Simulation summary

Crystal, Symmetry, Theory, Calculated E_g [eV], measured
Sr4Ta2O9, No. 165, hybrid DFT (HSE06), 5.8, Sr4Ta2O9 (cubic): band gap 4.81 eV (powder)